Calculated properties

Within r2SCAN meta-GGA, BaCaSe₈Si₄Sr₈ [P2₁/m] is found to have a formation energy from the elements of -1.81 eV per atom.

Within r2SCAN meta-GGA, CuCo5Te8 [F-43m] is found to have a shear modulus of 36 GPa and an E-modulus of 92 GPa.

Within learned potential, on a structure that it relaxed and DFT didn't, the (100) face of H₄O₄Si₃ [P2₁] is found to have an adsorption energy of H₂O predicted by a machine-learned interatomic potential on its own optimized structure, with no DFT optimization of -0.28 eV.

LiO₄Rh₂ [P2/m] was studied in r2SCAN meta-GGA, where its net magnetization equals 0.00 μ_B/atom.

Within r2SCAN+rVV10, Cd₂HgRb₂Te₄ [I222] is found to have an atomic volume of 36.1 A^3/atom.

Within r2SCAN meta-GGA, AlCoO₂ [R3̄m] is found to have an atomic volume of 9.9 A^3/atom.

CuSb₃Y₃ [P3m1] (elements: metals) was studied in r2SCAN meta-GGA (remark: another defect is cheaper), where its formation energy of the most stable exchange antisite pair equals 2.86 eV.

Within r2SCAN meta-GGA, MnWZr [Imma] is found to have a density ρ of 10.81 g/cm3, an energy above the lowest-energy combination of other phases of 72 meV atom⁻¹, a cohesive energy E_c of 5.71 eV per atom and a DOS(E_F) of 0.52 per eV per atom.

The (001) face of AlB₂GeW₂ [Amm2] was studied in GGA-PBEsol, where its surface energy equals 0.91 J/m².

Within r2SCAN meta-GGA, OSn₃Zr₅ [P6₃/mcm] is found to have a formation energy from the elements of -1.14 eV per atom.

BaHLuO₂ [Imma] was studied in r2SCAN meta-GGA, where its shear modulus equals 50 GPa and its E-modulus equals 127 GPa.

L12 Fe₃Ga was studied in r2SCAN meta-GGA, where its formation energy from the elements equals -0.12 eV per atom.

Within r2SCAN meta-GGA, Pd6Se [P4/mmm] is found to have an atomic volume of 15.9 A^3/atom.

Al24Ge5TcO48 [P2/m] was studied in r2SCAN meta-GGA (remark: the magnetic order is undecided), where its net magnetization equals 0.04 μ_B/atom.

Within DD-r2SCANH, AlCNSi [Pmn2₁] is found to have an energy by which the lowest direct gap exceeds the band gap with the DD-r2SCANH functional of 0.04 eV.

AlFe₄Si₃ [R3] was studied in r2SCAN meta-GGA, where its atomic volume equals 11.4 A^3/atom.

CaHgTe₂ [C2/m] was studied in HSE06 hybrid DFT, where its calculated band-gap energy equals 1.79 eV.

double perovskite Ba₂O₆SbY was studied in r2SCAN meta-GGA, where its shear modulus equals 86 GPa and its E-modulus equals 216 GPa.

Within r2SCAN meta-GGA, a neutral O vacancy defect (VO) in O₆PdTi₂ [P4₂/mnm] (at the O-rich extreme) is found to have an E_form of 1.76 eV.

Within r2SCAN meta-GGA, Ba₈Bi₄Ga₃O₂₄Sc [I4/mmm] is found to have a shear modulus of 85 GPa and an E-modulus of 212 GPa.

Within r2SCAN meta-GGA, an interstitial H atom (Hᵢ) in GeMoSi₅W₂ [Fmm2] is found to have a binding energy of a single interstitial H atom of -1.33 eV and a ΔV_rel(H_i) of 3.2 Å^3.

Within r2SCAN meta-GGA, magnesium tetrafluoroborate (Mg(BF₄)₂) [I4/m] is found to have a formation energy from the elements of -3.28 eV per atom.

O₅S₂Sm₂Zr₂ [I4/mmm] was studied in r2SCAN meta-GGA, where its density ρ equals 5.53 g/cm3 and its energy above the lowest-energy combination of other phases equals -1 meV atom⁻¹.

BaLaN₃Ti [C2/c] was studied in r2SCAN meta-GGA, where its density ρ equals 5.76 g/cm3, its energy above the lowest-energy combination of other phases equals -47 meV atom⁻¹ and its cohesive energy E_c equals 5.74 eV per atom.